Calculated properties

SevenNet-l3i5 (machine-learned potential) predicts that SnGe3Se3Te (Amm2) (+2% biaxial strain in the (100) plane) has an average volume per atom of 27 Å³ per atom. PBEsol gives Hf2SnSr3O9 (P4/mmm) (at 1.5 GPa) an average volume per atom of 14 Å³ per atom. HSE06 gives Y2Sb (P4/nmm) an average volume per atom of 28 Å³ per atom. PBEsol predicts that FeNb4Ta3 (P4/mmm) (spins alternating (100) planes) (remark: doubtful: differences from other cells or methods may come from unequal k-meshes, smearings or other settings) has an average volume per atom of 17 Å³ per atom. PET-OMAD-S (machine-learned potential) predicts that Ti7Rh (Fm-3m) has an average volume per atom of 16 Å³ per atom. r2SCAN gives RhSr2PbO5 (Immm) an average volume per atom of 15 Å³ per atom. PBEsol predicts that Hf2CoMg (F-43m) has an average volume per atom of 17 Å³ per atom. PET-MAD-S 1.6 (machine-learned potential) predicts that AlAg2NaH6 (Fm-3m) has an average volume per atom of 11 Å³ per atom.